silicon boron oxynitride glass (Si₀.₈₂B₀.₁₈O₁.₂₇₃N₀.₄₂₄)
functional: r²SCAN+rVV10
remark: a learned potential made the glass; the cells have voids
harmonic specific heat at 500 K: 1.00 kJ/(kg K)
harmonic specific heat at 600 K: 1.07 kJ/(kg K)

Te₀.₄₇As₀.₃₁Ge₀.₂₂ glass
functional: r²SCAN+rVV10
remark: a learned potential made the glass
harmonic specific heat at 500 K: 0.248 kJ/(kg K)
harmonic specific heat at 600 K: 0.249 kJ/(kg K)